InAl₂P₃ (Cc, No. 9), (010) surface plane by r²SCAN → surface energy 0.88 J m⁻²